First-principles data

1. Sc3Pd2In4 in P3, Hf_Sc, 1 out of 9: HSE12s density of states within about 0.4 eV of the Fermi energy 0.313 states/eV per atom
2. Pd2NiAu in P4/mmm, Hg_Au, 1 out of 8: PBEsol density of states within about 0.4 eV of the Fermi energy 1.115 states/eV per atom, total magnetic moment per cell 10.16 Bohr magnetons, largest atomic spin magnetic moment 0.849 Bohr magnetons